crystal & space group & method & result \\
\hline
monoclinic Cu1 O4 Se1 & C2/c & HSE06 & computed E$_{gap}$ 3.89 eV \\
cubic Al1 Ni2 Zn1 & Fm$\bar{3}$m & r2SCAN & CIELAB lightness L* 76; CIE a* -1; b* (CIELAB color) 16; C* 16 \\